Compound & Symmetry & Case & Theory & Calculated bandgap energy [eV] \\
\hline
monoclinic K$_2$SbBr$_5$ & C2 & (100)-oriented surface, 11.8 Å film & HISS & 3.37 \\
Sn2InSbTe5 & Cmc21 & sheet, 1 layer & HSE06 & 0.99 \\